Calculated properties

Task: estimate the AM05 result for ordered ZnSiAs1.5P0.5 in C2.
Answer: calculated smallest direct gap 1.116 eV

Task: estimate the PBEsol result for copper(II) hexafluorotitanate in Immm (on the lattice of CuZrF6).
Answer: density of states within about 0.2 eV of the Fermi level 0.498 states/eV per atom, spin polarisation near the Fermi level -100 % and largest spin moment on one atom 0.775 μB

Q: What does r2SCAN give for Cu1 Ni7 Pt1 Ru3 in Pmmm?
A: The density of states within about 0.4 eV of the Fermi level is 1.601 states/eV per atom.

Task: estimate the PET-MAD-S 1.6 (machine-learned potential) result for Pb4 S1 Sb2 in I4/mmm.
Answer: energy of formation 0.06 eV/atom

Q: What does PBEsol give for Fe3Co2Pt6Ni in Amm2 (at 1.5 GPa)?
A: The density of states within about 0.4 eV of the Fermi level is 1.017 states/eV per atom, the spin polarisation near the Fermi level is -40.20 % and the largest spin moment on one atom is 2.939 μB.

Q: What does r2SCAN give for ordered In0.5Al1.5NAs in R3m?
A: The density is 4.446 g/cm³, the mean distance to the nearest neighbour is 2.075 Å, the lattice constant a is 3.657 Å, the lattice constant c is 36.15 Å and the mean distance from the N site to its 4 nearest neighbours is 2.116 Å.

Task: estimate the PBEsol result for La2 O2 Pd1 Sb2 Zn1 in P-4m2.
Answer: energy of formation -1.84 eV/atom

Q: What does PBEsol+DMFT give for C1 Fe2 Sn1 W1 in P4/mmm (+2% biaxial strain in the (001) plane, other dimensions held)?
A: The largest lasting moment of a d shell in the paramagnet is 1.513 μB, the largest instantaneous moment of a d shell is 2.146 μB and the mass enhancement of the quasiparticles is 4.171.

Task: estimate the HSE06 result for Ca3 O1 Zn1 in Pm-3m.
Answer: calculated band gap 0.00 eV

Q: What does HSE06 give for Cu3Au-type ScIr3?
A: The calculated band gap is 0.00 eV.

Task: estimate the PBEsol result for Fe5 Ga1 Sn2 in P4/mmm.
Answer: volume 13.4 Å³/atom

Task: estimate the OFR2 result for As1 Cs1 Na2 in Fm-3m.
Answer: mean electron mass 0.12 m_e